Compound  Symmetry  Case  Theory  Remark  Result
Mg<sub>4</sub>Au<sub>2</sub>Sn  R-3m, rhombohedral  neutral Mg<sub>Au</sub>, vs. pure elements, 28 atoms/cell  DFT-r2SCAN  -  formation energy 1.6 eV
Sr<sub>5</sub>Si<sub>4</sub>  C2/m, monoclinic  (010)-oriented surface, 4.8 Å thick layer  DFT (LDA)  doubtful: it includes the strain energy of another functional's geometry  surface energy per unit area 0.9 J/m^2
BaPdI<sub>4</sub>O<sub>12</sub>  P1, triclinic  Sn<sub>I</sub> (site 3 of 4), 12.5% Sn-doped  PBEsol+DMFT  -  largest screened d-shell local moment in the paramagnetic phase 0.972 μB; largest unscreened (instantaneous) d-shell local moment 1.271 μB
ordered Ga<sub>0.75</sub>Al<sub>0.25</sub>P  I-42m, tetragonal  Se<sub>P</sub>, substituted fraction x = 1/16  DFT-PBEsol  -  energy of substitution 0.7 eV
Na<sub>2</sub>CrO<sub>4</sub>  I-42m, tetragonal  (100)-oriented surface, 5.5 Å thick layer  optPBE-vdW  -  E<sub>vac</sub> − E<sub>VBM</sub> 6.5 eV
Ti<sub>2</sub>Co<sub>2</sub>Pd  P4/mbm, tetragonal  -  HSE12s  -  calculated bandgap energy 0.0 eV
Cd<sub>7</sub>STe<sub>6</sub>  R3m, rhombohedral  neutral Va<sub>Te</sub> (site 6 of 6), vs. pure elements, 42 atoms/cell  DFT-PBEsol  -  formation energy 2.4 eV
CoCuAl<sub>2</sub>  Cmme, orthorhombic  -  DFT-HSE06  -  mean atomic volume 12 Å³ per atom
Y2Au2Pb  P42/mnm  (100) surface, 7.9 Å film  DFT-PBEsol  -  DOS within ~0.4 eV of E<sub>F</sub> 0.648 states/eV per atom
La<sub>2</sub>Ag<sub>3</sub>CuAl<sub>4</sub>  C222, orthorhombic  Ba<sub>La</sub>, substituted fraction x = 1/6  r²SCAN+SOC  doubtful: it includes the strain energy of another functional's geometry  energy of substitution 1.1 eV
MgRuIn<sub>2</sub>  Cmcm, orthorhombic  Os<sub>Ru</sub>, substituted fraction x = 1/6  MACE-MPA-0 (machine-learned potential)  -  energy of substitution 0.8 eV
Mg<sub>3</sub>Y<sub>3</sub>PtSi<sub>2</sub>  P-62m, hexagonal  -  r²SCAN+SOC  -  E<sub>form</sub> -0.8 eV/atom
Ta3Nb2N5  P-6m2  neutral N interstitial, 40-atom cell  DFT-r2SCAN  -  DOS within ~0.4 eV of E<sub>F</sub> 0.110 states/eV per atom
Fe2Ge  I4/mmm  (101) surface, 11.3 Å film  DFT-HSE06  -  net magnetization 1.9 μB/atom
Al2S3  C2/m  (100) surface, 22.3 Å film  DFT-r2SCAN  -  conduction band minimum below the vacuum level 4.3 eV
Pb<sub>7</sub>S<sub>4</sub>Se<sub>3</sub>  C2/m, monoclinic  P<sub>Se</sub> (site 2 of 2), substituted fraction x = 1/9  DFT-HSE06  -  energy of substitution 2.1 eV
SrMg4O5  C2/m  -  DFT (LDA)  doubtful: it includes the strain energy of another functional's geometry  E<sub>form</sub> -3.0 eV/atom
La<sub>3</sub>CdO<sub>4</sub>  Pm-3m, cubic  P<sub>O</sub> (next to 6 La), 6.25% P-doped  DFT-HSE06  -  DOS within ~0.4 eV of E<sub>F</sub> 0.294 states/eV per atom
Ti<sub>3</sub>Cu<sub>4</sub>Si<sub>2</sub>  P-62m, hexagonal  (10-10)-oriented surface, 15.7 Å thick layer  HISS  -  E<sub>vac</sub> − E<sub>F</sub> 3.6 eV
LiBrF<sub>4</sub>  I-4, tetragonal  S<sub>Br</sub>, 25% S-doped  DFT-r2SCAN  -  M<sub>tot</sub> per cell 1 μB; largest atomic spin magnetic moment 0.340 μB
Hf<sub>3</sub>NbAl<sub>8</sub>  R3m, rhombohedral  neutral Va<sub>Hf</sub> (next to 12 Al and 4 Hf), vs. pure elements, 48 atoms/cell  PET-OMAD-S (machine-learned potential)  -  formation energy 3.0 eV
Sn<sub>2</sub>Te<sub>5</sub>  C2/m, monoclinic  (010)-oriented surface, 10.7 Å thick layer  DFT-PBEsol  -  surface energy per unit area 0.4 J/m^2
orthorhombic perovskite YbVO<sub>3</sub>  -  (001)-oriented surface, 10.3 Å thick layer  DFT-HSE06  -  DOS within ~0.2 eV of E<sub>F</sub> 0.241 states/eV per atom
Sr8SnPbO12  R-3  -  DFT-r2SCAN  -  mean atomic volume 16 Å³ per atom